Computed values

[r²SCAN+rVV10] hydrogenated amorphous silicon carbonitride (SiCN:H) with 39% H (modelled as Si36N22C28H54), reaction Si-H + H2S → Si-SH + H2 of one molecule with one Si-H bond, at one 1.49 Å bond picked as typical, with the attacked Si bonded to H at 1.49, N at 1.74, N at 1.75 and C at 1.88 Å, and the leaving H to 1 Si (remark: not checked against measurements; the glass is a bond-switching model): pre-reactive complex energy relative to the separated reactants (free molecule and empty glass) = -0.24 eV
[PBE0-D3(BJ) on r²SCAN+rVV10 geometries] carbon-doped oxide (SiCOH) with two CH3 for every three Si (amorphous Si₂₇C₁₈O₄₅H₅₄ model), reaction Si-CH3 + NH3 → Si-NH2 + CH4 of one molecule with one Si-CH3 bond, for one representative 1.83 Å Si–C bond, attacked Si coordinated by 3 O and 1 C, leaving C by 3 H and 1 Si, at 108°, 111° and 113° to the breaking bond (remark: not checked against measurements; the glass is a bond-switching model): pre-reactive complex energy relative to the separated reactants (free molecule and empty glass) = -0.24 eV